Computed values

Within DFT-r2SCAN, Al2InHf9 (P4/mmm) is found to have a minimum Hf–Al interatomic distance of 3.04 angstrom, a closest Hf–Hf contact distance of 3.05 angstrom and a minimum Hf–In interatomic distance of 3.08 angstrom.

Sc4MgCu (P4/mmm) was studied in DFT-r2SCAN, where its minimum Sc–Cu interatomic distance equals 2.82 angstrom and its minimum Sc–Mg interatomic distance equals 3.21 angstrom.

Within DFT-r2SCAN, Fe3Ba2B5 (C2) is found to have a closest B–B contact distance of 1.63 angstrom, a minimum Fe–B interatomic distance of 1.99 angstrom and a minimum Ba–B interatomic distance of 2.76 angstrom.

Au3IrSr2Ge4 (P-4m2) was studied in DFT-r2SCAN, where its minimum Au–Ge interatomic distance equals 2.55 angstrom, its minimum Ir–Ge interatomic distance equals 2.55 angstrom and its minimum Sr–Au interatomic distance equals 3.36 angstrom.

post-perovskite ZnNaF3 (Cmcm) was studied in DFT-r2SCAN, where its minimum Zn–F interatomic distance equals 2.01 angstrom and its minimum Na–F interatomic distance equals 2.27 angstrom.

Within r²SCAN+rVV10, SnBeTl2S4 (I-4) is found to have a minimum Be–S interatomic distance of 2.12 angstrom, a minimum Sn–S interatomic distance of 2.41 angstrom and a minimum Tl–S interatomic distance of 3.12 angstrom.

AlK3Te3 (P21/c) was studied in r²SCAN+rVV10, where its minimum Al–Te interatomic distance equals 2.59 angstrom and its minimum K–Te interatomic distance equals 3.43 angstrom.

Within r²SCAN+rVV10, AgRb3I2 (I4/mmm) is found to have a minimum Rb–Ag interatomic distance of 3.59 angstrom and a minimum Rb–I interatomic distance of 3.63 angstrom.

Cs2Pu2HfSe6 (C2/m) was studied in r²SCAN+rVV10, where its minimum Hf–Se interatomic distance equals 2.70 angstrom, its minimum Pu–Se interatomic distance equals 2.91 angstrom and its minimum Cs–Se interatomic distance equals 3.56 angstrom.

AlCu7La2 (P-4m2) was studied in DFT-r2SCAN, where its closest Cu–Cu contact distance equals 2.43 angstrom, its minimum Cu–Al interatomic distance equals 2.47 angstrom and its minimum La–Cu interatomic distance equals 3.16 angstrom.

Within DFT-r2SCAN, ordered Hf2In0.5Ga0.5C (P-6m2) is found to have a minimum Hf–C interatomic distance of 2.26 angstrom, a minimum Hf–Ga interatomic distance of 2.94 angstrom and a minimum Hf–In interatomic distance of 3.13 angstrom.

GaAuCr4C2 (P-6m2) was studied in DFT-r2SCAN, where its minimum Cr–C interatomic distance equals 2.00 angstrom, its minimum Cr–Ga interatomic distance equals 2.70 angstrom and its minimum Cr–Au interatomic distance equals 2.80 angstrom.

Within DFT-r2SCAN, CrNi2 (C2/m) is found to have a closest Ni–Ni contact distance of 2.47 angstrom and a minimum Cr–Ni interatomic distance of 2.50 angstrom.

Within DFT-r2SCAN, RhPtP (F-43m) is found to have a minimum Pt–P interatomic distance of 2.42 angstrom and a minimum Rh–P interatomic distance of 2.42 angstrom.

Within DFT-r2SCAN, AlMg11Ba (C2/m) is found to have a minimum Mg–Al interatomic distance of 2.93 angstrom, a closest Mg–Mg contact distance of 2.93 angstrom and a minimum Ba–Mg interatomic distance of 3.72 angstrom.

MoK2Cl4F2 (P-1) was studied in r²SCAN+U, where its minimum Mo–F interatomic distance equals 1.94 angstrom, its minimum Mo–Cl interatomic distance equals 2.38 angstrom and its minimum K–F interatomic distance equals 2.75 angstrom.

Al4Ag6Ca (P-6m2) was studied in DFT-r2SCAN, where its minimum Ag–Al interatomic distance equals 2.59 angstrom and its minimum Ca–Ag interatomic distance equals 3.37 angstrom.

HfZrFeNi (F-43m) was studied in DFT-r2SCAN, where its minimum Hf–Fe interatomic distance equals 2.76 angstrom, its minimum Zr–Fe interatomic distance equals 2.76 angstrom and its minimum Zr–Ni interatomic distance equals 2.76 angstrom.

EuKGe2O6 (C2/c) was studied in DFT-r2SCAN, where its minimum Ge–O interatomic distance equals 1.71 angstrom, its minimum Eu–O interatomic distance equals 2.26 angstrom and its minimum K–O interatomic distance equals 2.75 angstrom.

Within r²SCAN+U+rVV10, Fe2BaCl8 (C2/c) is found to have a minimum Fe–Cl interatomic distance of 2.21 angstrom and a minimum Ba–Cl interatomic distance of 3.13 angstrom.

Within DFT-r2SCAN, MgCa3Ba (Pm-3m) is found to have a minimum Ca–Mg interatomic distance of 3.60 angstrom, a closest Ca–Ca contact distance of 3.81 angstrom and a minimum Ba–Ca interatomic distance of 3.88 angstrom.

Within DFT-r2SCAN, ULi2NaSe4 (I4/mmm) is found to have a minimum U–Se interatomic distance of 2.64 angstrom, a minimum Li–Se interatomic distance of 2.83 angstrom and a minimum Na–Se interatomic distance of 2.84 angstrom.

Within DFT-r2SCAN, PaKCsF6 (P-31c) is found to have a minimum Pa–F interatomic distance of 2.20 angstrom, a minimum K–F interatomic distance of 2.66 angstrom and a minimum Cs–F interatomic distance of 3.04 angstrom.

Fe2Ba3TeO9 (P63mc) was studied in r²SCAN+U, where its minimum Fe–O interatomic distance equals 1.91 angstrom, its minimum Te–O interatomic distance equals 1.93 angstrom and its minimum Ba–O interatomic distance equals 2.88 angstrom.